First-principles data

r2SCAN+rVV10 gives the ligand transfer F* + Hacac → acac* + HF, which hands acac to a top Ca atom (originally bonded to 7 F) on (111) facet of CaF2 (1.52 nm² cell) a O-Ca distance at the transition state (a bond that the reaction forms) of 3.29 Å, a H-F distance at the transition state (a bond that the reaction forms) of 1.17 Å, a H-O distance at the transition state (a bond that the reaction breaks) of 1.16 Å, a F-Ca distance at the transition state (a bond that the reaction breaks, shortest of 3) of 2.20 Å, a F-Ca distance at the transition state (a bond that the reaction breaks, longest of 3) of 3.77 Å and a lower bound on the transition state's imaginary frequency of 38 cm-1.